Computed values

Within PBEsol, Co$_{2}$V (Immm) (remark: without LO-TO splitting) is found to have a maximum zone-center phonon frequency (no LO-TO splitting) of 274 1/cm.